{"formula": "a-Si₃N₄ with 4.3 NH₂/nm² and 4.3 NH/nm²", "case": "reaction RuO4 → RuO4* (in which the surface's Si-N bond parts) at a full inhibitor layer of butanoic acid (bound by nPrCOOH + NH2* → C4H7O2* + NH3; 4.3 per nm²), less one molecule per cell,, 1.16 nm² cell, gas at 10 Pa", "xc": "transition-state theory on optB88-vdW//r2SCAN+rVV10", "remark": "not checked against measurements; from a constrained structure, not a true saddle; its edge-sharing tetrahedra may be unusually reactive; one patch of a glass that a learned potential made; other bonds change too; the slab has a lower form; with estimated vibrations", "log k (base 10, k in s⁻¹) for the surface reaction from the adsorbed state at 250 °C": -32.2}